Calculated properties

crystal & symmetry & functional & result \\
\hline
Li6NIBr2 & C2/m, #12 & r²SCAN & calculated direct band gap 3.04 eV; calculated band gap with SOC 2.99 eV \\
RbPuO4 & P21/c, #14 & HSE06 & calculated direct band gap 3.22 eV \\
PbAcCuS3 & P21/m, #11 & HSE06 & calculated direct band gap 2.32 eV; calculated band gap with SOC 2.25 eV; calculated minimum vertical band gap in the presence of SOC 2.25 eV \\
Ba2SrS3 & P-3m1 & HSE06 & calculated direct band gap 3.40 eV; calculated band gap with SOC 3.12 eV \\
LiSi2As3 & Cc, #9 & r²SCAN & calculated direct band gap 1.08 eV \\
ordered Na0.5Li0.5BaBr3 & P21/c, #14 & HSE06 & calculated direct band gap 5.87 eV; calculated band gap with SOC 5.71 eV; calculated minimum vertical band gap in the presence of SOC 5.71 eV \\
MgSnP2O7 & P-1, #2 & HSE06 & calculated direct band gap 4.53 eV; calculated band gap with SOC 4.44 eV; calculated minimum vertical band gap in the presence of SOC 4.50 eV \\
BiMoO4Cl & C2/m, #12 & HSE06 & calculated direct band gap 4.36 eV; calculated band gap with SOC 3.82 eV; calculated minimum vertical band gap in the presence of SOC 3.86 eV \\
CsCeS2 & P63/mmc, #194 & HSE06 & calculated direct band gap 2.86 eV \\
Cu3(SeO3)2Cl2 & C2/m, #12 & HSE06 & calculated direct band gap 3.43 eV \\
Ba2PbNpO6 & C2/m, #12 & r²SCAN & calculated direct band gap 2.02 eV; calculated band gap with SOC 1.68 eV \\
BiOAt & P4/nmm, #129 & HSE06 & calculated direct band gap 2.00 eV; calculated band gap with SOC 0.69 eV; calculated minimum vertical band gap in the presence of SOC 0.74 eV \\